r2SCAN on r2SCAN+rVV10 geometries gives an O atom (bonded to Mo; accepting an H bond from O) of intact adsorbed MoOCl4 on surface-hydroxylated (0001) α-Al2O3 (areal density of bridging OH = 15.3 nm⁻²) (θ = 0.73 nm⁻²) (remark: a bond of the surface opens; less sure, as electrons probably drifted into a level that the hole pulls down) a QTAIM charge of O in the presence of the core hole, including the hole's charge of -0.53 e and an extra electrons in the adsorbate's Bader volumes with the core hole relative to the ground state (overestimate of charge transfer) of 0.38.